Calculated properties

[r2SCAN+rVV10] densified glassy SiO2, reaction Si-O + H2 → Si-H + H-O of one molecule with one Si-O bond, at one 1.63 Å bond picked as typical, with the attacked Si bonded to 4 O, and the leaving O to 2 Si at an angle of 131° to the bond, in the product (remark: the glass is a bond-switching model): Si(attacked)–O(leaving) distance = 2.92 Å, separation between the Si under attack and the incoming molecule's attacking H = 1.46 Å, distance between the attacking H of the molecule and the transferred H = 2.20 Å, separation between the departing oxygen and the hydrogen being transferred = 0.97 Å